First-principles data

Within WC, orthorhombic ordered Ta$_{0.5}$Nb$_{0.5}$ (space group Pmm2) (remark: doubtful: it includes the strain energy of another functional's geometry) is found to have an energy difference ΔE with respect to the Fd$\bar{3}$m ordered configuration of -1.050 meV/atom.
Within r²SCAN, orthorhombic NbW (space group Cmmm) (remark: doubtful) is found to have an energy difference ΔE with respect to the Fd$\bar{3}$m ordered configuration of 15.50 meV/atom.
tetragonal TiW (space group P4$_{2}$/mmc) was studied in r²SCAN+rVV10 (remark: doubtful: it includes the strain energy of another functional's geometry), where its energy difference ΔE with respect to the Fd$\bar{3}$m ordered configuration equals 7.011 meV/atom.